Crystal & Symmetry & Theory & Remark & Highest-frequency Γ mode without LO–TO splitting [cm-1] \\
\hline
MoCoNi2Si5 & Imm2 & SevenNet-0 (machine-learned potential) & without LO-TO splitting & 395 \\
La4Zn3Ga & R-3m & PET-OMat-S (machine-learned potential) & without LO-TO splitting & 118 \\
Cr4Ru & I4/m & MACE-MPA-0 (machine-learned potential) & without LO-TO splitting & 249 \\
Mg2LaZn4 & I4/mmm & GGA-PBEsol & without LO-TO splitting & 376 \\